Simulation summary

Task: estimate the DFT-r2SCAN result for Au_Si^0 in Au5SiSb [P4/mmm] (28-atom cell, μ_i = μ_i(pure element)).
Answer: formation energy 0.33 eV

Q: What does rev-vdW-DF2 give for V_La^0 (next to 16 Al) in Al7AgLa2 [P4mm] (40-atom cell, μ_i = μ_i(pure element)) (remark: doubtful: it includes the strain energy of another functional's geometry)?
A: The formation energy is 3.62 eV.

Task: estimate the r2SCAN+rVV10 result for Pb_Br^0 (site 2 of 2) in MnPbNa2Br6 [R3] (30-atom cell, μ_i = μ_i(pure element)) (remark: doubtful: it includes the strain energy of another functional's geometry).
Answer: formation energy 4.48 eV

Task: estimate the optB88-vdW result for N_i^0 in Pd5Pt [C2/m] (in the platinum-rich limit, using a cell of 36 atoms) (remark: doubtful: it includes the strain energy of another functional's geometry).
Answer: formation energy 1.91 eV